the gas-phase reaction ZrCl3(NEt2) → ZrCl3(NHEt) + C2H4 was studied in ωB97M(2)//PBE0-D3(BJ) (remark: not checked against measurements), where its ΔH_298K for the reaction equals 88.7 kJ mol⁻¹.
the gas-phase ligand exchange SiBr4 + AlH(CH3)2 → SiHBr3 + Al(CH3)2Br was studied in ωB97M-V//ωB97X-D3(BJ) (remark: not checked against measurements), where its 298 K reaction enthalpy equals -91.2 kJ mol⁻¹, its ΔG of reaction at 100 °C and 1 bar equals -97.3 kJ mol⁻¹, its ΔG of reaction at 200 °C and 1 bar equals -99.1 kJ mol⁻¹, its ΔG of reaction at 300 °C and 1 bar equals -100.9 kJ mol⁻¹ and its ΔG of reaction at 400 °C and 1 bar equals -102.7 kJ mol⁻¹.
Within PW6B95-D3(BJ)//ωB97X-D3(BJ), the gas-phase conversion of BCl₃ to BCl₂NHNH₂ via protonolysis by N₂H₄ with release of HCl is found to have a 298 K reaction enthalpy of -62.1 kJ mol⁻¹.
the gas-phase reaction RuCp2 + C6H5OH → Ru(OC6H5)Cp + CpH (second reactant: a molecular model of a phenolic hydroxyl; surface modeled: an oxidised carbon mask, or a resist) was studied in PBE0-D3(BJ)//ωB97X-D3(BJ) (remark: not checked against measurements; the new group bends back onto the metal, which a surface may not allow), where its 298 K reaction enthalpy equals 230.2 kJ mol⁻¹.
the gas-phase ligand-exchange reaction SiHCl₃ + SiH₃N(CH₃)₂ → SiCl₃N(CH₃)₂ + SiH₄ was studied in ωB97M-V//ωB97X-D3(BJ) (remark: not checked against measurements), where its 298 K reaction enthalpy equals -33.1 kJ mol⁻¹, its ΔG of reaction at 100 °C and 1 bar equals -24.4 kJ mol⁻¹, its ΔG of reaction at 200 °C and 1 bar equals -21.7 kJ mol⁻¹, its ΔG of reaction at 300 °C and 1 bar equals -18.9 kJ mol⁻¹ and its ΔG of reaction at 400 °C and 1 bar equals -16.0 kJ mol⁻¹.
Within PBE0-D3(BJ)//ωB97X-D3(BJ), the homogeneous gas reaction IrF₆ + H → IrF₅ + HF (abstraction by H) (remark: the same calculation in ωB97M-V missed its lab check on transition metals' reaction enthalpies; a ground state's spin is unsure; strong spin-orbit coupling is left out) is found to have a 298 K reaction enthalpy of -221.4 kJ mol⁻¹.
Within PBE0-D3(BJ)//ωB97X-D3(BJ), the gas-phase reaction CH3CH2OH + Si(OH)(OSiH3)3 → H2O + Si(OSiH3)3(OCH2CH3) (second reactant: a molecular model of a lone silanol; surface modeled: silica) (remark: not checked against measurements) is found to have a 298 K reaction enthalpy of -6.9 kJ mol⁻¹.
TaBr₅ + SiCl₃ → TaBr₄ + SiBrCl₃ (abstraction, gas phase) was studied in PW6B95-D3(BJ)//ωB97X-D3(BJ) (remark: the same calculation in ωB97M-V missed its lab check on transition metals' reaction enthalpies; strong spin-orbit coupling is left out), where its 298 K reaction enthalpy equals -101.7 kJ mol⁻¹.
Within ωB97M-V//ωB97X-D3(BJ), the gas-phase reaction Hf(CH3O)(MeCp)2(CH3) + Si(NH2)4 → Hf(NHSi(NH2)3)(CH3O)(MeCp)(CH3) + MeCpH (second reactant: a molecular model of an amino group; surface modeled: silicon nitride; MeCpH: 1-methylcyclopentadiene) (remark: not checked against measurements; the new group bends back onto the metal, which a surface may not allow) is found to have a 298 K reaction enthalpy of 35.4 kJ mol⁻¹, a ΔG of reaction at 100 °C and 1 bar of 29.3 kJ mol⁻¹, a ΔG of reaction at 200 °C and 1 bar of 28.3 kJ mol⁻¹, a ΔG of reaction at 300 °C and 1 bar of 27.5 kJ mol⁻¹ and a ΔG of reaction at 400 °C and 1 bar of 26.9 kJ mol⁻¹.
the gas-phase reaction Al(C2H5)2(MeCp) → Al(C2H5)2 + MeCp was studied in CCSD(T)//PBE0-D3(BJ) (remark: not checked against measurements), where its ΔH_298K of reaction equals 331.3 kJ mol⁻¹.
Within rev-vdW-DF2//PBE0-D3(BJ), the gas-phase reaction Al(iPr-amd)(CH3)2 → Al(CH3CH(CH3)NC(CH2)NCH(CH3)CH3)(CH3) + CH4 (iPr-amd: N,N'-diisopropylacetamidinate) (remark: not checked against measurements) is found to have a ΔH_298K of reaction of 129.1 kJ mol⁻¹.
Within ωB97M-V//PBE0-D3(BJ), the gas-phase reaction ZnH(OiPr) → Zn + iPrOH (remark: not checked against measurements) is found to have a ΔH_298K for the reaction of 25.2 kJ mol⁻¹, a Δ_rG (298 K, 1 bar) of -9 kJ mol⁻¹, a Δ_rG (500 K, 1 bar) of -34 kJ mol⁻¹ and a Δ_rG (700 K, 1 bar) of -59 kJ mol⁻¹.
the vapor-phase conversion of Co(CO)₂(NO) into Co(C₂H₅)I(CO)₂(NO) via CH₃CH₂I oxidative addition was studied in r2SCAN-D4//ωB97X-D3(BJ) (remark: the same calculation in ωB97M-V missed its lab check on transition metals' reaction enthalpies; spin-contaminated; the path may end in a higher isomer of the product), where its 298 K reaction enthalpy equals -80.0 kJ mol⁻¹.
the gas-phase reaction WF6 + SiH(NH2)3 → WHF5 + SiF(NH2)3 (second reactant: a molecular model of a hydride on nitride; surface modeled: silicon nitride) was studied in r2SCAN-D4//ωB97X-D3(BJ) (remark: not checked against measurements), where its 298 K reaction enthalpy equals 16.2 kJ mol⁻¹.
the gas-phase ligand-exchange reaction MoOCl₃ + AlI₃ → MoOCl₂I + AlClI₂ was studied in r2SCAN-D4//ωB97X-D3(BJ) (remark: not checked against measurements), where its 298 K reaction enthalpy equals -20.5 kJ mol⁻¹.
Within rev-vdW-DF2//PBE0-D3(BJ), the gas-phase reaction CH3N(CH3)CHCH2 → CH3N(CH2)CHCH2 + H (remark: not checked against measurements) is found to have a ΔH_298K of reaction of 366.3 kJ mol⁻¹.
Within CCSD(T)//ωB97X-D3(BJ), the insertion channel of the gas-phase SiCl₂ + TaF₅ reaction leading to Ta(SiCl₂F)F₄ (remark: the same calculation in ωB97M-V missed its lab check on transition metals' reaction enthalpies) is found to have a 298 K reaction enthalpy of -98.6 kJ mol⁻¹.
Within ωB97M(2)//PBE0-D3(BJ), the gas-phase reaction Rh(allyl)3 + NH3 → Rh(allyl)2(NH2) + propene (remark: not checked against measurements) is found to have a ΔH_298K for the reaction of 90.8 kJ mol⁻¹.
Within PW6B95-D3(BJ)//ωB97X-D3(BJ), the gas-phase abstraction Pt(MeCp)(CH3)3 + NH2 → Pt(cyclo[C(CH2)CHCHCHCH])(CH3)3 + NH3 (remark: the same calculation in ωB97M-V missed its lab check on transition metals' reaction enthalpies) is found to have a 298 K reaction enthalpy of -67.2 kJ mol⁻¹.
the gas-phase reaction Al(CH3)3 + SiCl(OSiH3)3 → Al(CH3)2Cl + Si(CH3)(OSiH3)3 (second reactant: a molecular model of a chloride; surface modeled: silica) was studied in r2SCAN-D4//ωB97X-D3(BJ) (remark: not checked against measurements), where its 298 K reaction enthalpy equals -82.6 kJ mol⁻¹.
Rh(acac) + HI → RhH(acac)I (oxidative addition, gas phase) (acac: acetylacetonate) was studied in PBE0-D3(BJ)//ωB97X-D3(BJ) (remark: the same calculation in ωB97M-V missed its lab check on transition metals' reaction enthalpies; a ground state's spin is unsure), where its 298 K reaction enthalpy equals -194.8 kJ mol⁻¹.
TiBr₄ + SiCl₃ → TiBr₃ + SiBrCl₃ (abstraction, gas phase) was studied in ωB97M-V//ωB97X-D3(BJ) (remark: this method missed its lab check on transition metals' reaction enthalpies), where its 298 K reaction enthalpy equals -114.5 kJ mol⁻¹, its ΔG of reaction at 100 °C and 1 bar equals -118.2 kJ mol⁻¹, its ΔG of reaction at 200 °C and 1 bar equals -119.4 kJ mol⁻¹, its ΔG of reaction at 300 °C and 1 bar equals -120.6 kJ mol⁻¹ and its ΔG of reaction at 400 °C and 1 bar equals -121.8 kJ mol⁻¹.
Within PBE0-D3(BJ), the gas-phase reaction AlH(CH3)Br → Al(CH3) + HBr (remark: the same calculation in ωB97M-V missed its lab check) is found to have a ΔH_298K of reaction of 273.8 kJ mol⁻¹ and an entropy change on reaction at a temperature of 298 K and a pressure of 1 bar of 117 J/(mol K).
Within r2SCAN-D4//ωB97X-D3(BJ), the gas-phase ligand exchange MoH2Cp2 + Zn(C2H5)2 → MoH(C2H5)Cp2 + ZnH(C2H5) (remark: not checked against measurements) is found to have a 298 K reaction enthalpy of 48.3 kJ mol⁻¹.
the gas-phase reaction Al(Me-amd)(C2H5)2 → Al(Me-amd) + CH3CH2CH2CH3 (Me-amd: N,N'-dimethylacetamidinate) was studied in r2SCAN+rVV10//PBE0-D3(BJ) (remark: not checked against measurements), where its ΔH_298K of reaction equals 163.6 kJ mol⁻¹.
Within CCSD(T)//PBE0-D3(BJ), the gas-phase reaction TaHCl4 → TaCl3 + HCl (remark: not checked against measurements; a ground state's spin is unsure) is found to have a ΔH_298K for the reaction of 228.9 kJ mol⁻¹.
Within PBE0-D3(BJ)//ωB97X-D3(BJ), SiBr₄ + CH₃ → SiBr₃ + CH₃Br (abstraction, gas phase) is found to have a 298 K reaction enthalpy of 67.0 kJ mol⁻¹.
Within ωB97M(2)//PBE0-D3(BJ), the gas-phase reaction TeH(SiMe3) → Te + SiHMe3 (remark: not checked against measurements; spin-orbit coupling is treated only roughly) is found to have a ΔH_298K for the reaction of 170.8 kJ mol⁻¹.
Within PBE0-D3(BJ), the gas-phase reaction Al(CH3CH(CH2)CH3)2(CH3O) → Al(CH3CH(CH2)CH3)(CH3O) + CH3CH(CH2)CH3 (remark: not checked against measurements) is found to have a ΔH_298K of reaction of 310.1 kJ mol⁻¹ and an entropy change on reaction at a temperature of 298 K and a pressure of 1 bar of 199 J/(mol K).
Within CCSD(T)//PBE0-D3(BJ), the gas-phase reaction SiCl3(NiPr2) → SiHCl3 + iPrN=CMe2 (remark: not checked against measurements) is found to have a ΔH_298K for the reaction of 137.8 kJ mol⁻¹.
the protonolysis reaction IrF₆ + HN(CH₃)₂ → Ir(N(CH₃)₂)F₅ + HF in the gas phase was studied in PW6B95-D3(BJ)//ωB97X-D3(BJ) (remark: the same calculation in ωB97M-V missed its lab check on transition metals' reaction enthalpies; spin-contaminated; strong spin-orbit coupling is left out), where its 298 K reaction enthalpy equals -185.8 kJ mol⁻¹.
Within ωB97M(2)//PBE0-D3(BJ), the gas-phase reaction GaH2(iBu) → GaH3 + Me2C=CH2 (remark: not checked against measurements) is found to have a ΔH_298K for the reaction of 96.0 kJ mol⁻¹.